DFT results

We ran SevenNet-0 (machine-learned potential) on karelianite (vanadium trioxide) (uniaxial strain ∥ [0001]: +0.8%) and found that its strain energy is 0.243 meV/atom and its longitudinal stress in uniaxial tension (+) or compression (−) is 0.888 GPa.
We ran DFT (LDA) on TaAs (tantalum monoarsenide) (No. 109) (applied [001]–[110] shear of +4.5%) and found that its strain energy is 9.765 meV/atom and its τ_shear is 4.324 GPa.
When BeHg₃S₂Se₂ (No. 42) ((001) in-plane biaxial strain of -1%) is calculated with TM, the strain energy is 0.787 meV/atom and the average in-plane stress (tensile positive) is -0.522 GPa.
We ran PET-OMat-S+D3(BJ) (machine-learned potential) on chalcopyrite magnesium silicon arsenide (No. 122) ((110) in-plane biaxial strain of -1%) and found that its strain energy is 1.058 meV/atom and its average in-plane stress (tensile positive) is -0.733 GPa.
When intermetallic Nb₆Cu₃Ag (No. 38) (-2.25% equibiaxial strain in (010), other strain components zero) is calculated with DFT-PBEsol (remark: doubtful: two programs disagree under PBEsol), the strain energy is 21.30 meV/atom.
When calcium gallium hydride (CaGaH₅) (No. 4) ((001) in-plane biaxial strain of +2%) is calculated with DFT-PBEsol, the strain energy is 2.070 meV/atom and the average in-plane stress (tensile positive) is 1.615 GPa.
We ran DFT (LDA) on In₂Al₂N₃P (No. 8) (uniaxial strain ∥ [001]: +1%) and found that its strain energy is 0.766 meV/atom and its longitudinal stress in uniaxial tension (+) or compression (−) is 1.670 GPa.
When LaTaO4 (Cmc21) (-2.4% biaxial strain in the (010) plane) is calculated with DFT-r2SCAN, the strain energy is 20.25 meV/atom and the average in-plane stress (tensile positive) is -10.14 GPa.